DFT results

Crystal; Space group; Functional; Result
C20H32CdN4O6S2; P-1; r²SCAN+rVV10; "n(C 2p) per atom summed over filled states 2.9; centroid of the occupied C 2p PDOS (E_VBM = 0) -4.96 eV; n(O 2p) per atom summed over filled states 4.9; centroid of the occupied O 2p PDOS (E_VBM = 0) -3.21 eV; n(S 3p) per atom summed over filled states 1.5; centroid of the occupied S 3p PDOS (E_VBM = 0) -6.85 eV"
ScMgPtGa; F-43m; r2SCAN; "n(Sc 3d) per atom summed over filled states 2.0; occupied Sc 3d band center relative to the Fermi level -2.33 eV; n(Pt 5d) per atom summed over filled states 9.1; occupied Pt 5d band center relative to the Fermi level -3.48 eV; n(Ga 4s) per atom summed over filled states 1.4; occupied Ga 4s band center relative to the Fermi level -6.64 eV"
HfZrRhZn; P4mm; r2SCAN; "n(Zn 3d) per atom summed over filled states 9.9; occupied Zn 3d band center relative to the Fermi level -7.47 eV"
C16H12N2NiO8S4; P-1; r²SCAN+rVV10; "n(N 2p) per atom summed over filled states 3.0; centroid of the occupied N 2p PDOS (E_VBM = 0) -7.48 eV; n(H 1s) per atom summed over filled states 0.5; centroid of the occupied H 1s PDOS (E_VBM = 0) -7.54 eV; n(Ni 3d) per atom summed over filled states 8.8; centroid of the occupied Ni 3d PDOS (E_VBM = 0) -1.06 eV"